| Compound | Symmetry | Method | Valence-band separation Ev1 − Ev2 [eV] |
|---|---|---|---|
| Hg2CdZnS4 | I-42m | DFT (r2SCAN) | 0.00 |
| rhombohedral RaSrBr4 | R-3m, #166 | r2SCAN+rVV10 | 0.16 |
| rhombohedral Sr3AgSbO6 | R-3c, #167 | DFT (r2SCAN) | 0.00 |
| tetragonal Be(OH)2 | P41212, #92 | DFT (r2SCAN) | 0.00 |
| CsPaBr6 | R-3m | r2SCAN+rVV10 | 0.00 |
| tetragonal Zn4BeS5 | I-4m2, #119 | DFT (r2SCAN) | 0.00 |
| tetragonal SrThV2O8 | I-4m2, #119 | DFT (r2SCAN) | 0.00 |
| cubic K3TaPo4 | I-43m, #217 | r2SCAN+rVV10 | 0.00 |
| CaTi4(PO4)6 | R-3 | DFT (r2SCAN) | 0.00 |
| C8HKN4O2 | P21/c | r2SCAN+rVV10 | 0.00 |
| Sn3GeO5 | P21 | DFT (r2SCAN) | 0.66 |
| NaLi2AsS4 | I-42m | DFT (r2SCAN) | 0.04 |
| Al2SiO4F2 | Pnma | DFT (r2SCAN) | 0.00 |
| beta-NaVO3 | - | DFT (r2SCAN) | 0.00 |
| monoclinic K3CuP2S7 | P21/c, #14 | r2SCAN+rVV10 | 0.00 |
| orthorhombic C7H7N3 | Pca21, #29 | r2SCAN+rVV10 | 0.00 |
| orthorhombic ordered Cs0.5Rb1.5Se | Pmc21, #26 | r2SCAN+rVV10 | 0.02 |
| calcium ferrite-type MgAl2O4 | Pnma | DFT (r2SCAN) | 0.00 |
| K7O2ICl2 | I4/mmm | r2SCAN+rVV10 | 0.00 |
| LiSrSeI | R-3m | r2SCAN+rVV10 | 0.00 |
| Y3Mg2Sb3O14 | R-3m | DFT (r2SCAN) | 0.00 |
| tetragonal Ba4P2O | I4mm, #107 | r2SCAN+rVV10 | 0.00 |
| monoclinic BaCu2H4 | Cc, #9 | DFT (r2SCAN) | 0.64 |
| orthorhombic C4H4ClN3 | Cmce, #64 | r2SCAN+rVV10 | 0.00 |